First-principles data

Within r²SCAN, RuMg3Sc2 (space group P4/mmm) is found to have a bulk modulus of 60 GPa.

Within r²SCAN, InAgHf2 (space group P4/mmm) is found to have a bandwidth of hyperbolic dispersion of 0.00 eV and an average imaginary part of the interband relative permittivity (800–2500 nm) of 40.